Cu (Fm-3m), +1.8% shear strain between [001] and [110]
functional: r²SCAN
intrinsic resistivity at 300 K: 1.7 μΩ cm
observed: unstrained Cu (fcc, Fm-3m): resistivity 1.7 μΩ cm (298 K)